r2SCAN+rVV10 gives AgCuSe (copper silver selenide) (C2/m) a magnetic moment of 0.0 μB per atom.

r2SCAN predicts that Al7NiVTi (I4/mmm) has a magnetic moment of 0.0 μB per atom.

HSEsol predicts that BiAgSCl2 (Cmcm) has a magnetic moment of 0.0 μB per atom.

PBEsol gives ZrTi5Al3 (P-6m2) a magnetic moment of 0.0 μB per atom.